Simulation summary

When CsAl3(Se2O5)3(SeO3)2 (P-62c) is calculated with r2SCAN shifted to the HSE06 gap, the n⊥c (λ = 589 nm) is 1.82 and the refractive index along the c axis at 589 nm is 1.85.

When SrSb2S4 (Cmcm) is calculated with r2SCAN+rVV10, the hole effective mass along the a axis is 0.29 m0, the hole effective mass along c is 0.39 m0 and the m*h,b is 0.52 m0.

When andalusite-type Al2GeO5 is calculated with r²SCAN, the energy separation between the two highest valence bands is 0.10 eV.

We ran HSE on Zn2SnSe4 (I-4) and found that its calculated bandgap is 1.8 eV.

We ran r²SCAN on LaIn7 (Fm-3m) and found that its density of states at the Fermi energy is 0.52 per eV per atom.

We ran r2SCAN+U on KLuCoO3 (Cmcm) and found that its CBM effective mass is 3.40 m0.

When SrPtP2 (P2/m) is calculated with r²SCAN, the partial DOS of Sr 4d states at EF per eV and Sr atom is 0.085, the partial DOS of Pt 5d states at EF per eV and Pt atom is 0.035 and the partial DOS of P 3p states at EF per eV and P atom is 0.054.

We ran r²SCAN on ordered Cu2In0.5Ga0.5 (F-43m) and found that its partial DOS of Cu 3d states at EF per eV and Cu atom is 0.090, its partial DOS of In 5s states at EF per eV and In atom is 0.060, its partial DOS of In 5p states at EF per eV and In atom is 0.29, its partial DOS of Ga 4s states at EF per eV and Ga atom is 0.055 and its partial DOS of Ga 4p states at EF per eV and Ga atom is 0.32.